Task: estimate the r2SCAN meta-GGA result for As4KNaSn4 in No. 187.
Answer: B_0 37 GPa

Q: What does r2SCAN meta-GGA give for Cl6CrNa3 in No. 163?
A: The maximum local magnetic moment is 2.72 μB, the saturation magnetisation μ_0M_s is 0.15 T and the energy gain of the FM state over the most stable alternative spin configuration is 0.0 meV per magnetic atom.

Q: What does r2SCAN meta-GGA give for BiHf2Ni2Pb in No. 122?
A: The theoretical density is 12.53 g/cc, the E_coh is 4.86 eV/atom and the electronic DOS g(E_F) is 0.39 per eV per atom.

Task: estimate the HSE06 hybrid DFT result for KBaHgBi in F-43m.
Answer: calculated smallest direct band-gap energy E_g,dir 1.31 eV and theoretical density 6.46 g/cc

Q: What does r2SCAN meta-GGA give for LaPd3Pt2 in Cmmm?
A: The theoretical density is 12.71 g/cc, the energy relative to competing phases is -3 meV atom⁻¹, the E_coh is 5.32 eV/atom and the electronic DOS g(E_F) is 0.77 per eV per atom.

Q: What does r2SCAN meta-GGA give for Eu2PdRh in No. 51 (remark: the magnetic order is undecided)?
A: The net magnetic moment μ is 0.00 μ_B/atom.

Task: estimate the r2SCAN+rVV10 result for As4Ba2CdMg3 in No. 21.
Answer: net magnetic moment μ 0.00 μ_B/atom

Task: estimate the HSE06 hybrid DFT result for Br5Ce2I2La in No. 139.
Answer: calculated smallest direct band-gap energy E_g,dir 0.51 eV and theoretical density 5.46 g/cc